Relaxed structures from a DFT study of Sn on Ga's site at the As core of the Frank partial of vacancy type in GaAs (F-43m)

They can include metastable forms and reference structures, such as a clean host or a free molecule. Learned potentials proposed many of the starting structures, and made any amorphous part.

The defect in the dipole's cell (As308Ga307Sn, net moment 1 μB), relaxed in r2SCAN:
616
Lattice="21.3215 -21.2769 -1.8854 20.0624 21.2769 1.9412 0 0 16.0337" pbc="T T T"
As 23.973 -11.877 0.05
Ga 26.292 -11.041 0.03
As 26.295 -8.582 0.033
Ga 28.541 -7.611 0.009
As 33.07 -7.442 0.033
Ga 7.864 -6.645 0.045
As 28.514 -5.203 0.022
Ga 24.012 -4.545 0.04
As 7.908 -4.178 0.037
Ga 30.557 -3.877 0.034
As 35.281 -3.729 0.05
Ga 10.273 -3.635 -0.032
Ga 3.355 -2.959 0.03
As 24.102 -2.11 0.037
Ga 29.545 -1.695 0.04
Ga 26.367 -1.226 0.022
As 3.497 -0.475 0.043
As 37.71 -0.353 0.049
As 19.107 -18.343 0.09
Ga 21.494 -17.582 0.093
As 21.585 -15.119 0.072
Ga 23.943 -14.341 0.061
Ga 16.948 -14.104 0.077
As 17.004 -11.639 0.07
Ga 19.35 -10.953 0.064
Ga 12.431 -10.41 0.077
As 19.382 -8.502 0.062
As 12.447 -7.956 0.089
Ga 21.705 -7.758 0.052
Ga 14.814 -7.398 0.059
Ga 35.274 -6.253 0.052
As 21.711 -5.311 0.051
As 14.846 -4.964 0.062
Ga 17.192 -4.341 0.067
Ga 37.64 -2.848 0.055
As 17.25 -1.916 0.09
Ga 19.567 -1.181 0.066
Ga 12.654 -0.663 0.114
As 12.457 1.677 0.956
Ga 9.471 7.578 1.8
As 7.364 6.184 1.938
As 14.081 7.683 1.927
As 9.536 10.037 1.877
As 16.307 11.035 1.949
Ga 11.683 11.349 1.914
Ga 27.463 -14.291 2.035
As 27.479 -11.787 2.04
Ga 29.688 -10.616 2.017
As 29.764 -8.154 2.032
Ga 25.155 -7.767 2.039
Ga 31.892 -6.774 2.041
As 25.154 -5.315 2.041
Ga 27.413 -4.383 2.026
As 31.891 -4.265 2.039
As 4.499 -3.844 2.034
Ga 6.885 -3.179 2.047
Ga 34.056 -2.928 2.047
As 27.727 -1.952 2.029
Ga 22.999 -1.25 2.045
As 7.154 -0.674 2.04
As 34.069 -0.301 2.04
Ga 4.807 0.31 2.028
Ga 31.878 0.995 2.03
As 22.993 1.178 2.043
Ga 25.302 1.953 2.031
As 4.973 2.813 2.007
As 32.158 3.477 2.021
Ga 7.381 3.61 2.006
Ga 34.543 4.031 2.023
As 25.302 4.36 2.023
As 18.538 4.533 2.048
Ga 27.648 4.926 2.02
Ga 20.833 5.31 2.025
As 34.653 6.517 2.013
As 27.725 7.358 2.005
As 20.846 7.747 1.993
Ga 30.105 7.859 2.008
Ga 23.162 8.481 1.997
Ga 16.333 8.595 1.968
As 30.126 10.315 1.999
As 23.188 10.923 1.983
Ga 25.528 11.601 1.989
Ga 18.613 11.871 1.965
As 25.562 14.047 1.979
As 18.638 14.326 1.955
Ga 20.978 15.105 1.967
As 21.046 17.564 1.959
As 22.681 -18.409 2.101
Ga 17.94 -17.492 2.094
As 25.122 -15.151 2.067
As 18.065 -15.013 2.081
Ga 20.426 -14.28 2.078
As 20.482 -11.816 2.068
As 13.549 -11.34 2.071
Ga 22.819 -11.048 2.056
Ga 15.901 -10.722 2.074
As 22.845 -8.589 2.053
As 15.925 -8.271 2.074
As 8.958 -7.577 2.054
Ga 18.272 -7.63 2.067
Ga 11.307 -6.977 2.064
As 18.297 -5.191 2.071
As 11.321 -4.495 2.07
Ga 20.612 -4.459 2.058
Ga 13.729 -4.138 2.073
As 20.691 -2.02 2.061
As 13.699 -1.739 2.092
Ga 16.077 -1.122 2.089
Ga 38.952 0.454 2.051
Ga 18.559 2.11 2.058
As 16.297 1.278 2.177
Ga 13.953 5.295 2.167
As 11.544 4.764 2.523
As 12.716 1.484 3.439
As 10.844 6.897 3.68
Ga 12.885 8.301 3.915
As 12.888 10.731 3.927
As 15.149 14.258 3.944
As 17.503 17.601 3.948
As 19.968 20.875 3.948
Ga 26.28 -11.041 4.044
As 26.286 -8.58 4.046
As 12.449 -7.946 4.046
Ga 28.517 -7.579 4.028
As 33.074 -7.453 4.044
As 28.5 -5.181 4.038
Ga 24.016 -4.546 4.048
Ga 30.555 -3.874 4.039
As 35.281 -3.73 4.049
Ga 3.351 -2.963 4.03
Ga 29.543 -1.693 4.024
Ga 26.37 -1.231 4.046
As 3.493 -0.479 4.003
Ga 1.158 0.395 3.997
As 30.538 0.501 4.039
Ga 35.362 0.518 4.036
As 26.4 1.15 4.045
Ga 21.869 2.02 4.049
As 8.545 2.611 4.044
As 35.619 3.049 4.032
Ga 3.752 3.647 3.993
As 28.737 4.117 4.043
As 21.915 4.453 4.037
Ga 31.125 4.478 4.038
Ga 24.223 5.193 4.042
As 31.212 6.935 4.018
Ga 33.576 7.478 4.02
As 24.272 7.622 4.002
As 17.436 7.787 3.989
Ga 26.613 8.273 3.988
Ga 19.734 8.59 3.999
As 26.642 10.706 3.987
As 19.748 11.036 3.976
Ga 29.017 11.243 4
Ga 15.131 11.781 3.953
Ga 22.075 11.796 3.984
As 22.118 14.25 3.974
Ga 24.471 14.962 3.984
Ga 17.467 15.133 3.957
Ga 19.872 18.4 3.957
As 19.109 -18.344 4.102
Ga 21.497 -17.585 4.106
As 21.584 -15.122 4.085
Ga 23.941 -14.346 4.075
Ga 16.946 -14.11 4.082
As 23.965 -11.879 4.063
As 17.004 -11.644 4.075
Ga 19.35 -10.955 4.072
Ga 12.438 -10.399 4.06
As 19.383 -8.504 4.069
Ga 21.706 -7.76 4.059
Ga 14.814 -7.382 4.086
Ga 7.861 -6.651 4.062
Ga 35.275 -6.255 4.058
As 21.714 -5.313 4.06
As 14.84 -4.945 4.099
Ga 17.19 -4.341 4.079
As 7.898 -4.183 4.067
Ga 37.639 -2.847 4.063
As 24.104 -2.112 4.051
As 17.25 -1.92 4.075
Ga 19.562 -1.171 4.053
As 37.71 -0.352 4.053
As 19.567 1.262 4.093
Ga 15.013 2.129 4.056
As 15.165 4.518 4.093
Ga 17.429 5.356 4.053
Ga 10.264 -3.662 4.176
Ga 12.688 -0.817 4.153
Ga 8.233 0.104 4.15
Ga 11.005 3.13 4.261
As 10.335 -1.245 4.82
Ga 28.616 1.827 4.799
Ga 9.551 7.343 5.8
As 9.599 9.891 5.838
As 7.347 6.147 5.904
As 13.991 7.545 5.942
Ga 11.681 11.329 5.928
Ga 27.494 -14.312 6.05
As 27.49 -11.803 6.037
Ga 29.715 -10.659 5.961
As 29.775 -8.18 6.007
Ga 31.889 -6.77 6.039
Ga 27.412 -4.375 6.046
As 31.889 -4.257 6.045
As 4.467 -3.856 6.042
As 27.747 -1.948 6.046
As 34.129 -0.332 6.049
Ga 4.663 0.333 6.029
Ga 31.937 0.873 6.04
As 22.947 1.167 6.049
Ga 25.227 1.914 6.038
As 4.95 2.816 5.999
As 32.155 3.412 6.03
Ga 7.371 3.6 6.021
Ga 34.528 4.021 6.034
As 25.342 4.342 6.028
Ga 27.673 5.06 6.025
Ga 20.809 5.296 6.042
As 34.651 6.508 6.026
As 27.711 7.456 6.012
As 20.857 7.736 5.999
Ga 30.108 7.88 6.016
Ga 16.247 8.528 5.985
Ga 23.17 8.481 6.004
As 30.133 10.332 6.008
As 23.188 10.921 5.99
As 16.283 10.989 5.963
Ga 25.533 11.581 5.997
Ga 18.592 11.848 5.976
As 25.562 14.032 5.991
As 18.627 14.31 5.965
Ga 20.969 15.096 5.973
As 21.041 17.558 5.963
As 22.692 -18.408 6.115
Ga 17.937 -17.49 6.102
As 25.137 -15.151 6.077
As 18.062 -15.011 6.09
Ga 20.422 -14.28 6.086
As 20.48 -11.816 6.077
As 13.539 -11.321 6.077
Ga 22.816 -11.046 6.067
Ga 15.9 -10.736 6.08
As 22.843 -8.586 6.064
As 15.927 -8.292 6.078
Ga 25.152 -7.762 6.051
As 8.973 -7.584 6.065
Ga 18.27 -7.636 6.075
Ga 11.357 -7.103 6.077
As 25.154 -5.311 6.053
As 18.294 -5.2 6.079
As 11.408 -4.676 6.085
Ga 20.606 -4.464 6.064
Ga 13.742 -4.026 6.105
Ga 6.833 -3.176 6.062
Ga 34.072 -2.944 6.054
As 20.661 -2.027 6.066
Ga 22.974 -1.261 6.053
Ga 16.197 -1.041 6.089
As 6.917 -0.65 6.084
Ga 38.959 0.452 6.06
As 16.053 1.365 6.135
Ga 18.386 2.114 6.076
As 18.507 4.538 6.071
Ga 13.886 5.1 6.08
As 13.852 -1.581 6.151
As 12.101 3.459 6.387
As 10.368 -1.198 7.347
Ga 28.617 1.828 7.272
As 10.704 6.883 7.852
Ga 12.82 8.226 7.936
As 12.875 10.683 7.935
Ga 26.291 -11.04 8.046
As 26.294 -8.582 8.049
Ga 28.54 -7.61 8.026
As 33.069 -7.44 8.048
As 28.513 -5.202 8.04
Ga 10.274 -3.626 7.984
Ga 3.354 -2.959 8.048
Ga 26.366 -1.226 8.039
Ga 8.31 0.207 7.971
Ga 1.16 0.396 8.036
As 30.537 0.502 8.039
As 26.402 1.155 8.032
As 19.568 1.257 8.046
As 8.588 2.821 8.041
As 35.618 3.046 8.039
Ga 3.771 3.648 8.006
As 28.736 4.123 8.012
As 21.923 4.451 8.039
Ga 31.126 4.479 8.018
Ga 24.228 5.192 8.015
As 31.212 6.936 8.018
Ga 33.573 7.491 8.024
As 24.27 7.62 8.013
As 17.446 7.785 7.983
Ga 26.611 8.271 8.033
Ga 19.74 8.587 7.992
As 26.639 10.702 8.013
As 19.749 11.033 7.981
Ga 29.012 11.24 8.012
Ga 15.109 11.771 7.957
Ga 22.074 11.792 7.991
As 22.111 14.245 7.981
As 15.144 14.255 7.952
Ga 24.46 14.954 7.988
Ga 17.464 15.133 7.964
As 17.505 17.603 7.956
Ga 19.878 18.403 7.966
As 19.991 20.879 7.958
As 19.106 -18.343 8.108
Ga 21.493 -17.581 8.11
As 21.584 -15.119 8.089
Ga 23.942 -14.341 8.078
Ga 16.948 -14.105 8.094
As 23.972 -11.877 8.067
As 17.004 -11.64 8.088
Ga 19.35 -10.955 8.081
Ga 12.432 -10.411 8.094
As 19.383 -8.505 8.079
As 12.448 -7.958 8.105
Ga 21.705 -7.758 8.069
Ga 14.815 -7.399 8.077
Ga 7.865 -6.644 8.062
Ga 35.273 -6.253 8.068
As 21.712 -5.311 8.068
As 14.848 -4.967 8.081
Ga 24.012 -4.545 8.057
Ga 17.192 -4.334 8.082
As 7.911 -4.176 8.052
Ga 30.557 -3.876 8.051
As 35.281 -3.728 8.066
Ga 37.639 -2.848 8.072
As 24.102 -2.11 8.053
As 17.245 -1.913 8.104
Ga 29.544 -1.695 8.057
Ga 19.558 -1.174 8.082
Ga 12.686 -0.606 8.111
As 3.495 -0.475 8.06
As 37.71 -0.353 8.066
Ga 35.361 0.517 8.062
Ga 21.867 2.018 8.052
As 15.105 4.527 8.115
Ga 17.38 5.356 8.078
Ga 14.937 2.123 8.219
Ga 10.692 4.383 8.151
As 12.584 1.733 8.868
Ga 9.471 7.576 9.813
As 14.087 7.668 9.936
As 9.535 10.035 9.893
Ga 11.681 11.35 9.927
Ga 29.688 -10.616 10.032
As 29.764 -8.154 10.048
Ga 27.413 -4.383 10.044
As 27.727 -1.952 10.047
Ga 4.81 0.312 10.042
Ga 31.878 0.995 10.047
Ga 25.303 1.953 10.046
As 4.973 2.814 10.026
As 32.158 3.477 10.038
Ga 7.38 3.608 10.031
Ga 34.543 4.031 10.04
As 25.302 4.36 10.039
Ga 27.648 4.926 10.037
Ga 20.827 5.308 10.04
As 7.363 6.183 9.955
As 34.653 6.516 10.03
As 27.726 7.358 10.022
As 20.846 7.745 10.009
Ga 30.105 7.859 10.025
Ga 23.161 8.481 10.013
Ga 16.332 8.593 9.978
As 30.126 10.314 10.016
As 23.188 10.923 9.999
As 16.307 11.033 9.965
Ga 25.529 11.602 10.006
Ga 18.613 11.87 9.981
As 25.563 14.048 9.995
As 18.638 14.325 9.972
Ga 20.978 15.105 9.983
As 21.045 17.563 9.976
As 22.681 -18.409 10.118
Ga 17.939 -17.492 10.111
As 25.122 -15.151 10.084
As 18.065 -15.013 10.098
Ga 20.426 -14.28 10.095
Ga 27.463 -14.29 10.052
As 20.482 -11.817 10.085
As 27.479 -11.787 10.056
As 13.549 -11.341 10.088
Ga 22.819 -11.048 10.073
Ga 15.901 -10.721 10.091
As 22.845 -8.589 10.07
As 15.924 -8.271 10.093
Ga 25.155 -7.767 10.057
As 8.959 -7.576 10.071
Ga 18.272 -7.631 10.082
Ga 11.309 -6.975 10.078
Ga 31.892 -6.774 10.058
As 25.154 -5.315 10.058
As 18.299 -5.194 10.083
As 11.325 -4.494 10.081
Ga 20.611 -4.458 10.074
As 31.891 -4.265 10.056
Ga 13.73 -4.122 10.084
As 4.502 -3.841 10.05
Ga 6.89 -3.175 10.06
Ga 34.056 -2.927 10.064
As 20.69 -2.02 10.074
As 13.701 -1.726 10.091
Ga 22.997 -1.25 10.062
Ga 16.073 -1.079 10.091
As 7.162 -0.668 10.05
As 34.068 -0.301 10.057
Ga 38.951 0.455 10.068
As 22.995 1.178 10.054
As 16.257 1.314 10.08
Ga 18.522 2.101 10.067
As 18.538 4.528 10.055
Ga 13.978 5.275 10.136
As 11.561 4.76 10.548
As 12.722 1.489 11.387
As 10.848 6.894 11.691
Ga 12.886 8.303 11.912
As 12.888 10.732 11.937
Ga 28.517 -7.579 12.045
Ga 3.353 -2.962 12.046
Ga 29.543 -1.694 12.04
As 3.496 -0.479 12.019
Ga 1.16 0.395 12.013
Ga 15.006 2.14 11.971
As 35.618 3.048 12.049
Ga 3.752 3.647 12.011
As 31.212 6.934 12.035
Ga 33.576 7.477 12.037
As 24.273 7.623 12.018
As 17.438 7.788 12.002
Ga 26.613 8.274 12.004
Ga 19.736 8.591 12.013
As 26.643 10.707 12.004
As 19.749 11.038 11.992
Ga 29.018 11.243 12.016
Ga 15.131 11.782 11.967
Ga 22.076 11.797 12
As 15.149 14.258 11.96
As 22.12 14.252 11.99
Ga 24.473 14.965 12.001
Ga 17.467 15.133 11.973
As 17.503 17.601 11.965
Ga 19.872 18.4 11.974
As 19.967 20.876 11.965
As 19.109 -18.344 12.119
Ga 21.497 -17.586 12.123
As 21.584 -15.122 12.102
Ga 23.941 -14.346 12.092
Ga 16.946 -14.11 12.1
As 23.966 -11.879 12.08
As 17.004 -11.644 12.092
Ga 19.35 -10.954 12.09
Ga 26.28 -11.041 12.061
Ga 12.438 -10.398 12.076
As 26.286 -8.58 12.063
As 19.383 -8.503 12.086
As 12.449 -7.944 12.061
Ga 21.706 -7.759 12.076
As 33.075 -7.455 12.06
Ga 14.812 -7.377 12.102
Ga 7.863 -6.647 12.076
Ga 35.276 -6.255 12.074
As 21.714 -5.313 12.076
As 28.5 -5.181 12.055
As 14.837 -4.938 12.112
Ga 24.015 -4.546 12.065
Ga 17.19 -4.342 12.086
As 7.902 -4.18 12.081
Ga 30.555 -3.875 12.057
As 35.282 -3.73 12.066
Ga 37.639 -2.847 12.08
As 24.103 -2.112 12.067
As 17.25 -1.921 12.066
Ga 19.562 -1.174 12.069
Ga 26.369 -1.232 12.063
Ga 12.694 -0.795 12.147
As 37.71 -0.352 12.07
As 30.538 0.501 12.056
Ga 35.361 0.518 12.053
As 26.4 1.15 12.061
As 19.576 1.259 12.086
Ga 21.875 2.021 12.057
As 8.556 2.612 12.064
As 28.737 4.116 12.06
As 15.165 4.524 12.098
As 21.916 4.454 12.051
Ga 31.125 4.477 12.055
Ga 24.224 5.194 12.058
Ga 17.43 5.358 12.052
Ga 10.27 -3.656 12.183
Ga 8.242 0.106 12.164
Ga 11.028 3.102 12.262
As 10.346 -1.242 12.822
Ga 28.615 1.826 12.817
Ga 9.554 7.344 13.81
As 7.35 6.149 13.919
As 9.6 9.891 13.852
Ga 11.683 11.327 13.941
Ga 29.717 -10.66 13.977
As 29.776 -8.182 14.023
Ga 4.667 0.331 14.045
As 16.127 1.323 14.007
As 4.954 2.816 14.015
As 32.155 3.412 14.047
Ga 7.375 3.603 14.036
As 25.343 4.342 14.044
Ga 13.852 5.129 14.046
Ga 27.674 5.061 14.042
As 34.651 6.508 14.043
As 27.711 7.457 14.029
As 13.987 7.568 13.95
As 20.859 7.74 14.014
Ga 30.108 7.881 14.033
Ga 16.251 8.532 13.994
Ga 23.172 8.483 14.02
As 30.133 10.332 14.025
As 23.19 10.923 14.007
As 16.284 10.992 13.979
Ga 25.535 11.583 14.014
Ga 18.593 11.85 13.992
As 25.564 14.035 14.008
As 18.628 14.311 13.981
Ga 20.97 15.097 13.99
As 21.042 17.559 13.98
As 22.693 -18.408 14.131
Ga 17.937 -17.49 14.119
As 25.139 -15.152 14.093
As 18.062 -15.011 14.107
Ga 20.423 -14.279 14.103
Ga 27.497 -14.311 14.065
As 20.481 -11.815 14.094
As 27.491 -11.803 14.054
As 13.539 -11.32 14.094
Ga 22.816 -11.046 14.084
Ga 15.899 -10.734 14.096
As 22.844 -8.586 14.081
As 15.926 -8.289 14.094
Ga 25.153 -7.763 14.068
As 8.974 -7.581 14.081
Ga 18.269 -7.634 14.092
Ga 11.358 -7.101 14.092
Ga 31.891 -6.773 14.056
As 25.154 -5.311 14.07
As 18.292 -5.197 14.092
As 11.407 -4.674 14.097
Ga 20.606 -4.466 14.081
Ga 27.412 -4.376 14.063
As 31.89 -4.26 14.062
Ga 13.739 -4.02 14.119
As 4.468 -3.856 14.059
Ga 6.835 -3.177 14.076
Ga 34.072 -2.945 14.071
As 20.662 -2.029 14.081
As 27.747 -1.948 14.063
Ga 22.975 -1.261 14.069
Ga 16.2 -1.092 14.093
As 6.919 -0.653 14.094
As 34.129 -0.332 14.066
Ga 38.96 0.452 14.077
Ga 31.937 0.873 14.057
As 22.946 1.167 14.064
Ga 25.227 1.914 14.055
Ga 18.449 2.126 14.08
Ga 34.528 4.021 14.052
As 18.511 4.547 14.078
Ga 20.818 5.3 14.057
As 13.843 -1.567 14.163
As 12.114 3.457 14.396
Ga 28.616 1.828 15.29
As 10.351 -1.208 15.357
As 10.706 6.896 15.867
Ga 8.299 0.21 15.992
As 26.4 1.155 16.049
Ga 3.772 3.647 16.021
As 28.736 4.123 16.029
Ga 31.126 4.479 16.035
Ga 24.231 5.193 16.032
As 31.212 6.936 16.035
Ga 33.573 7.492 16.041
As 24.27 7.621 16.03
As 17.449 7.799 15.999
Ga 12.818 8.237 15.953
Ga 19.748 8.594 16.009
As 12.877 10.69 15.953
As 26.64 10.703 16.03
As 19.751 11.038 15.998
Ga 29.012 11.242 16.029
Ga 15.111 11.775 15.974
Ga 22.076 11.794 16.007
As 22.111 14.246 15.998
As 15.145 14.257 15.969
Ga 24.461 14.954 16.005
Ga 17.465 15.135 15.981
As 17.506 17.605 15.973
Ga 19.879 18.404 15.983
As 19.994 20.88 15.974
Ga 1.162 0.396 16.052
As 30.536 0.502 16.056
Ga 35.362 0.517 16.078
As 19.576 1.253 16.066
Ga 21.876 2.019 16.071
As 8.597 2.826 16.052
As 35.619 3.046 16.055
Ga 10.684 4.403 16.143
As 21.924 4.452 16.056
As 15.088 4.67 16.125
Ga 17.421 5.375 16.095
Ga 26.612 8.271 16.05
Sn 14.913 2.115 16.194
